Task: estimate the MACE-MPA-0 (machine-learned potential) result for Cd3S2Se in #8.
Answer: volume 28 Å³/atom

Q: What does GGA-PBE give for CdRuPBi in R3m?
A: The volume is 22 Å³/atom.

Q: What does PET-OMat-S (machine-learned potential) give for KAlSTe in Pmm2 (at 3 GPa)?
A: The volume is 30 Å³/atom.

Task: estimate the r²SCAN result for Sn2CGe in P-4m2 (at 1.5 GPa).
Answer: volume 21 Å³/atom